Simulation summary

1. Sr-doped, O-deficient tetragonal Hf0.25Zr0.75O2 (P42/nmc) with Sr on 3.12% of cation sites and compensating vacancies on 1.56% of O sites, zero stress, one Zr24Hf7SrO63 special quasirandom structure (SQS): r2SCAN+rVV10 mean net Bader charge of O -1.35 e